Simulation summary

the (001) IrRh<sub>2</sub>Al<sub>3</sub> surface [No. 12] (d<sub>slab</sub> = 19.0 Å) was studied in PBEsol, where its surface energy per unit area equals 2.0 J/m^2. Within r²SCAN, the (110) PaSO surface [No. 216] (d<sub>slab</sub> = 6.3 Å) (remark: doubtful: the cells may differ in a second way, such as a distortion that only some of them made, so their differences needn't come from the stated change) is found to have a vacuum work function of 2.8 eV. Within SevenNet-0 (machine-learned potential), a neutral Li vacancy (site 1 of 2) in Li3GaAl2O6 [C2/m] (36-atom cell, from the pure elements) is found to have a defect formation energy of 4.0 eV. A (010)-oriented film of CsRb (ca. 13 Å thick, in the ordered crystal's own setting, outermost Cs sites occupied by K) was studied in PBEsol, where its DOS near E<sub>F</sub> (about ±0.2 eV) equals 0.989 states/eV per atom.